LAK run on NbSi3C2Ge2 [Cm] finished: density of states within about 0.2 eV of the Fermi level = 0.160 states/eV per atom